* Zr2CN [P4/mmm]: GGA-PBEsol a-axis lattice constant 3.263 Å, c lattice constant 4.611 Å, volumetric mass density 7.050 g/cm3, mean nearest-neighbour (NN) spacing 2.306 Å, smallest first-neighbour distance of carbon 2.306 Å, longest center-to-vertex distance in the C coordination polyhedron 2.307 Å